Within r2SCAN+rVV10 with HSE06 band edges, the MgO2H2(0001)/InP(111)B interface is found to have a barrier height for holes going from MgO2H2 to InP of -3.56 eV and a barrier height for electrons going from InP to MgO2H2 of 1.60 eV. Fm-3m TiN(100) on Pnma Nd2S3(101) was studied in r2SCAN+rVV10, where its shortest interfacial contact distance equals 2.72 angstrom and its interface dipole barrier equals -0.748 eV. Within r2SCAN+rVV10, P42/mnm SnO2(100) on P4mm BaTiO3(110) is found to have an interfacial work of separation of 1.93 J/m², a shortest interfacial contact distance of 1.93 angstrom and an interface dipole barrier of 1.61 eV. Within r2SCAN+rVV10, a Cu2ZnGeS4(001)/SrMg2As2(0001) stack is found to have an interfacial work of separation of 0.963 J/m², a shortest interfacial contact distance of 2.32 angstrom and an interface dipole barrier of 0.634 eV. Within r2SCAN+rVV10, an AgInO2(01-12)/NaF(100) stack is found to have an interfacial work of separation of 0.775 J/m², a shortest interfacial contact distance of 2.18 angstrom and an interface dipole barrier of 2.04 eV. Within DFT-r2SCAN, half-Heusler YPdBi is found to have an enthalpy of formation of -1.05 eV atom⁻¹. orthorhombic Ca3GaAs3 [Pnma] was studied in DFT-HSE06, where its HSE06 hole complexity factor equals 0.9, its smallest principal hole effective mass (HSE06) equals 0.23 m₀, its largest principal hole effective mass (HSE06) equals 0.88 m₀, its minimum same-k energy spacing between the topmost valence band and the next near the valence band maximum in HSE06 equals 0.13 eV, its assured hole complexity factor calculated with the HSE06 hybrid functional equals 0.9 and its assured hole density-of-states effective mass (HSE06) equals 0.38 m₀. Within DFT-r2SCAN, BaSb2O6 [P-31m] is found to have a bulk modulus B of 96 GPa. a tetragonal YSi2(001)/Fe3Al(100) stack was studied in r2SCAN+rVV10, where its interfacial work of separation equals 4.37 J/m², its shortest interfacial contact distance equals 2.37 angstrom and its V_CPD equals 0.556 eV. the SiGe(110)–Au interface was studied in r2SCAN with HSE06 band edges, where its electron injection barrier equals 0.791 eV and its hole injection barrier equals 0.243 eV. Within r2SCAN+rVV10 with HSE06 band edges, the Cs2PbCl6(100)/ScN(100) interface is found to have a barrier height for holes going from Cs2PbCl6 to ScN of -1.92 eV and a barrier height for electrons going from ScN to Cs2PbCl6 of -0.416 eV. Within r2SCAN+rVV10, Fm-3m RbCl(110) on I-42d CuGaS2(110) is found to have an interfacial work of separation of 0.319 J/m², a shortest interfacial contact distance of 2.29 angstrom and an interface dipole barrier of -1.88 eV. Within r2SCAN+rVV10 with HSE06 band edges, F-43m LiZnP(110) on F-43m GaAs(110) is found to have a barrier height for holes going from LiZnP to GaAs of -0.140 eV and a barrier height for electrons going from GaAs to LiZnP of 0.406 eV. the Xe(100)/Ca3BiN(100) interface was studied in r2SCAN+rVV10 with HSE06 band edges, where its barrier height for holes going from Xe to Ca3BiN equals -6.24 eV and its barrier height for electrons going from Ca3BiN to Xe equals 0.0211 eV. the BaAgSb(0001)/HfSe2(0001) interface was studied in r2SCAN+rVV10 with HSE06 band edges, where its barrier height for holes going from BaAgSb to HfSe2 equals 1.36 eV and its barrier height for electrons going from HfSe2 to BaAgSb equals 0.720 eV. Within r2SCAN+rVV10, a ScAlN2(110) [wurtzite (10-10)]/CdO(100) stack, fit 2 is found to have an interfacial work of separation of 1.78 J/m², a shortest interfacial contact distance of 1.83 angstrom and an interface dipole barrier of 0.446 eV. Within r2SCAN+rVV10 with HSE06 band edges, Fm-3m Pt(100) on C2/c Y2GeO5(20-1) (remark: this method failed a lab check: a barrier's change between two metals on one substrate) is found to have an electron injection barrier of 2.97 eV and a hole injection barrier of 2.90 eV. the GdScO3(001)/Mg2GeO4(110) interface was studied in r2SCAN+rVV10 with HSE06 band edges (remark: 4f levels left out), where its barrier height for holes going from GdScO3 to Mg2GeO4 equals 0.855 eV and its barrier height for electrons going from Mg2GeO4 to GdScO3 equals 1.89 eV. orthorhombic ZrFe4Si2 [Pnnm] was studied in DFT-r2SCAN, where its enthalpy of formation equals -0.41 eV atom⁻¹. the Ni3Sn4(100)/GaP(110) interface was studied in r2SCAN+rVV10 with HSE06 band edges (remark: this method failed a lab check: a barrier's change between two metals on one substrate), where its electron injection barrier equals 1.49 eV and its hole injection barrier equals 0.719 eV. Within r2SCAN+rVV10 with HSE06 band edges, the MgGeP2(001)/SnTe(100) interface, fit 2 is found to have a barrier height for holes going from MgGeP2 to SnTe of -0.788 eV and a barrier height for electrons going from SnTe to MgGeP2 of 1.04 eV. Fm-3m Ag(111) on P312 SrGeTeO6(0001) was studied in r2SCAN+rVV10 with HSE06 band edges (remark: this method failed a lab check: a barrier's change between two metals on one substrate), where its electron injection barrier equals 1.90 eV and its hole injection barrier equals 3.35 eV. AuTa on amorphous HfO2 was studied in DFT-r2SCAN (remark: a learned potential made the glass; this method failed a lab check: effective work function on HfO₂), where its eWF equals 4.11 eV. Within DFT-r2SCAN, hexagonal K2HfO3 [P6_3/mcm] is found to have an average volume per atom of 15.1 Å^3/atom. the cubic NbN(100)/Hf2N2S(0001) interface was studied in r2SCAN+rVV10 with HSE06 band edges (remark: this method failed a lab check: a barrier's change between two metals on one substrate), where its electron injection barrier equals 0.00648 eV and its hole injection barrier equals 1.74 eV. Within r2SCAN+rVV10, Immm RbO(011) on P-421m BaTe3(101) is found to have an interfacial work of separation of 0.402 J/m², a shortest interfacial contact distance of 2.44 angstrom and an interface dipole barrier of -2.26 eV. Within r2SCAN+rVV10, a PdCu3(100)/BaSnO3(100) stack (remark: this method failed a lab check: work of separation) is found to have an interfacial work of separation of 1.86 J/m². a TiSi(110)/KBiS2(10-14) stack was studied in r2SCAN+rVV10, where its shortest interfacial contact distance equals 2.20 angstrom and its interface dipole barrier equals 0.780 eV. a Pt(111)/Zr3O(0001) stack was studied in r2SCAN+rVV10, where its interfacial work of separation equals 6.03 J/m², its shortest interfacial contact distance equals 2.53 angstrom and its V_CPD equals 1.41 eV. Within r2SCAN+rVV10 with HSE06 band edges, Pmn21 Cu2MgSiS4(110) on I4/mmm Ca4As2O(001) is found to have a barrier height for holes going from Cu2MgSiS4 to Ca4As2O of -1.07 eV and a barrier height for electrons going from Ca4As2O to Cu2MgSiS4 of 0.173 eV. orthorhombic TiTaSi [Fmmm] was studied in DFT-r2SCAN, where its shear modulus G equals 128 GPa and its E equals 314 GPa. P63/mcm Ti5Si3(0001) on P63/m Si3N4(0001) was studied in r2SCAN+rVV10 with HSE06 band edges (remark: this method failed a lab check: a barrier's change between two metals on one substrate), where its electron injection barrier equals 3.54 eV and its hole injection barrier equals 2.25 eV.